First-principles data

1. triclinic C8H12O4 (P-1, No. 2), at 4 GPa: LDA hole eff. mass (directional harmonic avg.) 2.049 m_e
2. tetragonal TaO2 (I41/a, No. 88): r²SCAN hole eff. mass (directional harmonic avg.) 2.562 m_e
3. monoclinic Ga2Al3BAs6 (Cm, No. 8): AM05 hole eff. mass (directional harmonic avg.) 0.172 m_e
4. C16H4F10N4 (P-1), at 4 GPa: r2SCAN+D3(BJ) hole eff. mass (directional harmonic avg.) 2.059 m_e
5. beta-GaS (P63/mmc), +0.75% uniaxial strain along [11-20]: r2SCAN+D4 hole eff. mass (directional harmonic avg.) 0.546 m_e
6. tetragonal ordered Zr0.5Ti0.5PtSi (P-4m2, No. 115): WC hole eff. mass (directional harmonic avg.) 0.610 m_e
7. tetragonal Tl2SCl4Br2 (I4/mmm, No. 139): r²SCAN hole eff. mass (directional harmonic avg.) 3.619 m_e
8. monoclinic CsRbK4Cl6 (C2/m, No. 12): LDA hole eff. mass (directional harmonic avg.) 1.492 m_e
9. tetragonal Rb2CaMgBi2 (P-4m2, No. 115): LDA hole eff. mass (directional harmonic avg.) 0.680 m_e
10. monoclinic BaGe3Te4 (Pm, No. 6), +0.75% biaxial strain in the (100) plane: TASK hole eff. mass (directional harmonic avg.) 0.367 m_e
11. monoclinic C4HN5 (P21/c, No. 14), +1.5% uniaxial strain along [100]: r2SCAN+D3(BJ)-ATM hole eff. mass (directional harmonic avg.) 6.105 m_e, energy difference ΔE with respect to the unstrained lattice 0.098 meV atom⁻¹, σ_uniaxial (tensile > 0) 0.182 GPa
12. tetragonal Cs2SI2Br4 (I4/mmm, No. 139): PBEsol+D3(BJ) (remark: doubtful) hole eff. mass (directional harmonic avg.) 0.987 m_e
13. tetragonal Na2H4InO4Br (P4/nmm, No. 129): r²SCAN hole eff. mass (directional harmonic avg.) 1.456 m_e
14. CsLuCdS3 (Cmcm): SCAN hole eff. mass (directional harmonic avg.) 0.737 m_e
15. tetragonal Ga2Te5 (I4/m, No. 87), +3% uniaxial strain along [100]: PBEsol (remark: doubtful) hole eff. mass (directional harmonic avg.) 0.414 m_e
16. Au2N2C2SO (Pm): r2SCAN+D3(BJ) hole eff. mass (directional harmonic avg.) 0.915 m_e, G_VRH 5.10 GPa, E_Hill 13.89 GPa, ν_VRH 0.362
17. orthorhombic Ga2STe2 (Imm2, No. 44), -0.75% biaxial strain in the (100) plane: LDA hole eff. mass (directional harmonic avg.) 0.325 m_e
18. rhombohedral PbHg2ZnTe4 (R3m, No. 160): mBEEF (remark: doubtful: the gap is so narrow that the bands may be inverted) hole eff. mass (directional harmonic avg.) 0.182 m_e
19. monoclinic PbCdF4 (C2/m, No. 12), on the lattice of PbCuF4: r²SCAN hole eff. mass (directional harmonic avg.) 3.840 m_e, G_VRH 19.31 GPa, E_Hill 52.54 GPa, ν_VRH 0.360, polycrystalline P-wave velocity 3.502 km/s
20. MgO (Pm-3m), at 8 GPa: r²SCAN hole eff. mass (directional harmonic avg.) 1.082 m_e
21. tetragonal ordered Cs0.5Na0.5Br (P4/nmm, No. 129), +1.5% biaxial strain in the (001) plane: r²SCAN (remark: doubtful) hole eff. mass (directional harmonic avg.) 1.855 m_e
22. monoclinic ordered BeHg0.5Zn0.5Te0.5Se1.5 (Cm, No. 8), -0.8% biaxial strain in the (001) plane: r²SCAN hole eff. mass (directional harmonic avg.) 0.340 m_e, energy difference ΔE with respect to the unstrained lattice 1.063 meV atom⁻¹, mean in-plane stress σ_∥ (positive = tensile) -0.910 GPa
23. orthorhombic CsRbNiI5 (Imm2, No. 44): r²SCAN (remark: doubtful) hole eff. mass (directional harmonic avg.) 0.858 m_e
24. triclinic CH3N3O2Se (P-1, No. 2), +1.6% biaxial strain in the (010) plane, other dimensions held: r2SCAN+D3(BJ) hole eff. mass (directional harmonic avg.) 3.971 m_e, energy difference ΔE with respect to the unstrained lattice 0.575 meV atom⁻¹, mean in-plane stress σ_∥ (positive = tensile) 0.473 GPa
25. hexagonal Kr (P63/mmc, No. 194): TASK (remark: doubtful) hole eff. mass (directional harmonic avg.) 3.858 m_e
26. rhombohedral Li2HCl (R-3m, No. 166), +2% biaxial strain in the (0001) plane: vdW-DF-cx hole eff. mass (directional harmonic avg.) 0.850 m_e, energy difference ΔE with respect to the unstrained lattice 2.514 meV atom⁻¹, mean in-plane stress σ_∥ (positive = tensile) 1.558 GPa
27. monoclinic Na4MgSi2Se6 (C2, No. 5), -2% uniaxial strain along [100]: MS1 (remark: doubtful) hole eff. mass (directional harmonic avg.) 1.541 m_e
28. 4H-SiC (P63mc, No. 186), +4.5% shear strain between [1-100] and [11-20]: PBEsol hole eff. mass (directional harmonic avg.) 0.667 m_e, energy difference ΔE with respect to the unstrained lattice 12.49 meV atom⁻¹, shearing stress 8.533 GPa [expt.: unstrained SiC (4H, P63mc): hole mass = 1 m_e (density-of-states)]
29. Ag2MgSiO4 (I-4): PBEsol (remark: doubtful) hole eff. mass (directional harmonic avg.) 2.258 m_e
30. ZnSb2O6 (P-31m): N12 (remark: doubtful) hole eff. mass (directional harmonic avg.) 3.368 m_e
31. rhombohedral HgB2GeO6 (R-3, No. 148): r²SCAN hole eff. mass (directional harmonic avg.) 1.705 m_e
32. Mg3CdZn3O7 (R3m), -1.2% biaxial strain in the (0001) plane: r²SCAN hole eff. mass (directional harmonic avg.) 0.805 m_e, energy difference ΔE with respect to the unstrained lattice 2.825 meV atom⁻¹, mean in-plane stress σ_∥ (positive = tensile) -2.945 GPa